Compound & Case & Method & Remark & Lower limit of log10 of the uptake rate on oxidised Cu over that on SiO2 (150 °C) & Lower limit of log10 of the uptake rate on oxidised Cu over that on SiO2 (250 °C) & Lower limit of log10 of the uptake rate on oxidised Cu over that on SiO2 (350 °C) & Upper limit of log10 of the uptake rate on oxidised Cu over that on SiO2 (150 °C) & Upper limit of log10 of the uptake rate on oxidised Cu over that on SiO2 (250 °C) & Upper limit of log10 of the uptake rate on oxidised Cu over that on SiO2 (350 °C) \\
\hline
native copper oxide, modeled as Cu2O(100) with 5.6 bridging OH groups per nm², versus amorphous SiO2 with 4.1 OH groups per nm² & initial uptake of tricarbonyl(trimethylenemethane)ruthenium after the inhibitor trimethoxy(propyl)silane (100 Pa; a layer with a one-molecule gap in each cell wherever it stays), precursor at 10 Pa & transition-state theory on rev-vdW-DF2//r2SCAN+rVV10 (no better than guessing on published processes) & this method missed its lab check on sticking probabilities; first steps on ideal surfaces, not a film's selectivity; one patch of a glass that a learned potential made; the limits are for a further step that takes 1 s or no time; the reference surface relaxed to a lower form; the slab has a lower form; this approach missed its lab check on selectivity; uptake on oxidised Cu may be too low & -7.6 & -7.0 & -5.8 & -1.4 & 1.2 & 3.2 \\